Simulation summary

Within r²SCAN, Co6B (Pbcm, No. 57) is found to have a formation energy per atom of -0.01 eV per atom.
Ni2NbSi (P21, No. 4) was studied in r²SCAN, where its formation energy per atom equals -0.58 eV per atom.
Within r²SCAN, Pu5AgHg2 (I4/mmm, No. 139) is found to have a V/N of 26.2 A^3/atom.
Ag2BiGeO5 (P-1, No. 2) was studied in r²SCAN+rVV10, where its V/N equals 15.5 A^3/atom.
cobalt(II) sulfide (Pa-3, No. 205) was studied in r²SCAN, where its formation energy per atom equals -0.34 eV per atom. Measurements on CoS (P63/mmc) find a formation enthalpy of -20.2 kcal/mol (298 K).
Na2Cd3S6 (C2, No. 5) was studied in r²SCAN+rVV10, where its V/N equals 23.2 A^3/atom.
CoNi3B2 (Fmm2, No. 42) was studied in r²SCAN, where its V/N equals 8.6 A^3/atom.
Within r²SCAN, Y2In3N5 (P3m1, No. 156) is found to have a V/N of 15.2 A^3/atom.
Within r²SCAN, the (02-21) surface plane of Hf2ZrNi9 (R-3m, No. 166) (without spin polarization) is found to have a vacuum work function of 4.40 eV.
Within r²SCAN, BiAuO2 (C2/m) is found to have a V/N of 17.2 A^3/atom.
MgVSiO4 (Pnma, No. 62) was studied in r²SCAN, where its mass density equals 3.75 g/cm3, its formation energy with respect to competing phases equals 11 meV/atom and its cohesive energy per atom equals 6.04 eV per atom.
Within r²SCAN, Ti3MoN5 (P-1, No. 2) is found to have a formation energy per atom of -1.47 eV per atom.
KCrVOS2 (Imma) was studied in r²SCAN (remark: not an altermagnet, but too close in energy to one to be ranked), where its transport spin polarization for the optimal current direction equals 0.00 %, its max. AM spin splitting equals 0.00 eV and its average altermagnetic spin splitting equals 0.000 eV.
Within r²SCAN, WMo2Ni3Si3 (Pnma, No. 62) is found to have a G of 105.4 GPa and a Young's modulus of 278 GPa.
Within r²SCAN, La3RuPb (Cmcm, No. 63) is found to have an incompressibility of 44 GPa.
Within r²SCAN, Nb15Fe16Sb16 (P-42m) (remark: the magnetic order is undecided) is found to have a magnetization M of 0.00 μ_B/atom.
Within r²SCAN+rVV10, PBr5 (Pmmn) is found to have a theoretical minimum direct energy gap of 2.27 eV.
iron(II) oxide (Ama2, No. 40) was studied in r²SCAN+U, where its mass density equals 5.04 g/cm3. Measurements on FeO (cubic, Fm-3m) find a density of 5700 kg/m³ (298 K).
Cs4SnTe4 (I-42m, No. 121) was studied in r²SCAN+rVV10, where its incompressibility equals 14 GPa.
YScPa2O8 (P4/mmm, No. 123) was studied in r²SCAN, where its formation energy per atom equals -3.94 eV per atom.
The (112) surface plane of Zr2(BO4)(PO4) (I-4, No. 82) was studied in r²SCAN, where its surface energy γ equals 0.56 J m-2.
Within r²SCAN+rVV10, Re(NH3)2O(OH)2·2H2O (P-1) is found to have an incompressibility of 40 GPa.
Within r²SCAN, the (2-1-12) surface plane of chromium(III) telluride (P-31c, No. 163) is found to have a vacuum work function of 5.12 eV.
Within r²SCAN+rVV10, Ni3Ga2Sb4 (I4/mmm, No. 139) is found to have a V/N of 20.8 A^3/atom.
Within r²SCAN, Fe2GeO5 (C2/c, No. 15) (remark: not an altermagnet) is found to have a transport spin polarization for the optimal current direction of 0.00 %, a max. AM spin splitting of 0.00 eV and an average altermagnetic spin splitting of 0.000 eV.
The (102) surface plane of Li4SrLa3V6O18 (P4/mmm, No. 123) was studied in r²SCAN, where its surface energy γ equals 1.26 J m-2.
Within r²SCAN, ZnAu2GeS4 (I-4, No. 82) is found to have a V/N of 23.5 A^3/atom.
TaB (Pnma) (no spin) was studied in r²SCAN, where its formation energy per atom equals -0.88 eV per atom.
ScInSe3 (Fddd, No. 70) was studied in r²SCAN+rVV10, where its mass density equals 5.26 g/cm3, its formation energy with respect to competing phases equals 61 meV/atom and its cohesive energy per atom equals 4.26 eV per atom.
Within r²SCAN, the (101) surface plane of AgAu2AsS4 (I-42m, No. 121) is found to have a surface energy γ of 0.03 J m-2.
Within HSE, Ac2NI3 (Pbcn, No. 60) is found to have a theoretical bandgap energy of 3.47 eV.
PbGeTe2 (R3m, No. 160) (without spin polarization) was studied in r²SCAN+rVV10, where its theoretical bandgap energy equals 0.81 eV.